Computed values

Formula & Symmetry & Functional & Formation energy [eV per atom] \\
\hline
ZrHoSb & I4/mmm, #139 & r²SCAN+rVV10 & -0.94 \\
OsWTa$_{2}$ & P4/mmm, #123 & DFT (r2SCAN) & -0.35 \\
Be$_{2}$PtRu & Fm$\bar{3}$m, #225 & DFT (r2SCAN) & -0.53 \\
PtLiH$_{2}$ & P4/mmm, #123 & DFT (PBEsol) & -0.43 \\
IrCaB & Cmce, #64 & DFT (r2SCAN) & -0.64 \\
IrThB$_{4}$ & I4/mmm, #139 & DFT (r2SCAN) & -0.64 \\
Ti$_{2}$LiNa$_{3}$O$_{6}$ & P1, #1 & hybrid DFT (HSE06) & -2.57 \\
La$_{2}$PbS$_{4}$ & I$\bar{4}$2d, #122 & hybrid DFT (HSE06) & -1.89 \\
BeFe$_{2}$Si & P4/mmm, #123 & DFT (r2SCAN) & -0.11 \\
K$_{2}$SiAs$_{2}$ & Ibam, #72 & r²SCAN+rVV10 & -0.58 \\
In$_{4}$Cd$_{5}$Ag$_{2}$Se$_{12}$ & P2$_{1}$, #4 & r²SCAN+rVV10 & -0.61 \\
AuSiAs & P213 & DFT (PBE) & -0.02 \\
AlTh$_{2}$LiSi$_{2}$ & P$\bar{6}$m2, #187 & DFT (r2SCAN) & -0.59 \\
TiBa$_{3}$O$_{5}$ & Amm2, #38 & DFT (r2SCAN) & -3.15 \\
WI$_{2}$F$_{6}$ & C2/m, #12 & optB86b-vdW & -2.14 \\
NbAs$_{2}$ & C2/m, #12 & DFT (r2SCAN) & -0.61 \\
GaHfPd$_{2}$ & Fm$\bar{3}$m, #225 & r²SCAN+rVV10 & -0.76 \\
NF$_{8}$Br & Cm, #8 & r²SCAN+D4 & -0.82 \\
IrBiTe & Pca2$_{1}$, #29 & rev-vdW-DF2 & -0.19 \\
Ti$_{2}$SrBaO$_{6}$ & Pmm2, #25 & DFT (r2SCAN) & -3.42 \\
Pb$_{2}$BO$_{3}$I & P321, #150 & DFT (r2SCAN) & -1.72 \\
Y$_{2}$Si$_{2}$O$_{22}$P$_{6}$ & R$\bar{3}$c, #167 & DFT (r2SCAN) & -2.79 \\
Dy2Ge2O7 & P21/c & DFT (r2SCAN) & -2.81 \\
Sb$_{3}$AsO$_{6}$ & P$\bar{1}$, #2 & r²SCAN+rVV10 & -1.40 \\